First-principles data

vdW-DF2 predicts that As substituting for S (site 3 of 5) in NbW3S5Te3 [P3m1] (1 in 15) has a substitution energy E$_{sub}$ of 1.48 eV.
DFT (PBEsol) predicts that an Ir atom occupying an Al lattice site in β1-AlCu$_{3}$ [Fm$\bar{3}$m] (1 in 8) has a substitution energy E$_{sub}$ of 1.30 eV.